{"compound": "BaZnGa", "space_group": "P-6m2", "method": "r2SCAN meta-GGA", "D(E) averaged from about 0.2 eV below to about 0.2 eV above EF [states/eV per atom]": 0.818, "⟨vF⟩ [10⁵ m/s]": 4.051, "isotropically averaged Drude plasma energy [eV]": 4.338, "in-plane Drude plasma frequency [eV]": 5.202, "c-axis Drude plasma frequency [eV]": 1.529, "mean ρ0 × λ over crystal directions [10⁻¹⁶ Ω m²]": 15.62}